## hexagonal ZrWC2 in #187
PET-OMat-S (machine-learned potential) results
remark: without LO-TO splitting
maximum zone-center phonon frequency (no LO-TO splitting): 725 1/cm

## MnFeNi2 in I-4m2
PET-OMat-S (machine-learned potential) results
remark: without LO-TO splitting
maximum zone-center phonon frequency (no LO-TO splitting): 264 1/cm

## rhombohedral ordered InP0.5Sb0.5 in #160
PET-OMAD-S (machine-learned potential) results
remark: without LO-TO splitting
maximum zone-center phonon frequency (no LO-TO splitting): 292 1/cm

## monoclinic ordered Sb2S1.5Te1.5 in #8
MACE-MPA-0+D3(BJ) (machine-learned potential) results
remark: without LO-TO splitting
maximum zone-center phonon frequency (no LO-TO splitting): 234 1/cm

## MnFe2 in P-3m1
PET-OMat-S (machine-learned potential) results
remark: without LO-TO splitting
maximum zone-center phonon frequency (no LO-TO splitting): 276 1/cm

## CoNiAl2 in P21
EAM (force field) results
remark: without LO-TO splitting
maximum zone-center phonon frequency (no LO-TO splitting): 416 1/cm

## Sn3S4Se2 in Cm
PET-OMAD-S+D3(BJ) (machine-learned potential) results
remark: without LO-TO splitting
maximum zone-center phonon frequency (no LO-TO splitting): 316 1/cm

## tetragonal ordered Cd0.2Hg0.8S in #119
Stillinger-Weber (force field) results
remark: without LO-TO splitting
maximum zone-center phonon frequency (no LO-TO splitting): 365 1/cm

## tetragonal CoPdNi in #107
MACE-MPA-0 (machine-learned potential) results
remark: without LO-TO splitting
maximum zone-center phonon frequency (no LO-TO splitting): 232 1/cm

## monoclinic AgInSn in #8
PET-OMat-S (machine-learned potential) results
remark: without LO-TO splitting
maximum zone-center phonon frequency (no LO-TO splitting): 97 1/cm

## tetragonal GaAlTeO6 in #113
GGA-PBE results
remark: without LO-TO splitting
maximum zone-center phonon frequency (no LO-TO splitting): 756 1/cm

## monoclinic GaAlB2N4 in #8
PET-OMat-S+D3(BJ) (machine-learned potential) results
remark: without LO-TO splitting
maximum zone-center phonon frequency (no LO-TO splitting): 1016 1/cm